When a surface Ir atom (bonded to 9 Ir, and to C of the adsorbate; 0.1 Å above the adsorbate-free surface's top heavy atom) beside the adsorbed product of the step OMe* → O* + CH3* (earlier: OMe is adsorbed alone) on bare Ir(111) slab (coverage 0.98 per nm²) is calculated with PBEsol ΔSCF on r²SCAN+rVV10 geometries (remark: the product may have lower forms), the Ir 4f7/2 BE (vs. E_F, one-point calibration to experiment) is 60.44 eV and the Ir 4f7/2 BE shift from the substrate signal is -0.36 eV.